DFT results

r²SCAN+rVV10 predicts that PmCeRb₂Se₄ (space group No. 10) has a Se 4p orbital occupancy per atom of 4.9 and an occupied Se 4p band centre relative to the VBM of -2.66 eV.